First-principles data

* Sn replacing Al at the (211) twin in θ CuAl₂, one solute per 0.74 nm² of boundary area: RPBE (remark: not checked against measurements) minimum segregation energy over all sites, relative to a substitutional site in bulk CuAl₂ (negative if bound) -0.10 eV